Simulation summary

formula & system & theory & remark & result \\
\hline
C vacancy near the interface of SiO2 on 4H-SiC(11-20) & site coordinated to 4 Si in the 4H-SiC layer, at a distance of 3.8 Å from interface 1 & HISS & one site in one model; a metastable level in HSE06; the same calculation in HSE06 missed its lab check & thermodynamic transition level ε(0/-1) relative to the 4H-SiC valence band maximum 3.25 eV; thermodynamic transition level ε(-1/-2) relative to the 4H-SiC valence band maximum 3.24 eV \\
Si dangling bond (backed by three C) with N in place of the Si near the interface of Al2O3 on 4H-SiC(0001) & at a depth of 0.9 Å in 4H-SiC, measured from interface 1 between its Si face (0001) and Al$_{2}$O$_{3}$ & HSE06 & one site in one model; this method missed its lab check & thermodynamic transition level ε(+1/0) relative to the 4H-SiC valence band maximum 0.80 eV; thermodynamic transition level ε(0/-2) relative to the 4H-SiC valence band maximum 3.08 eV \\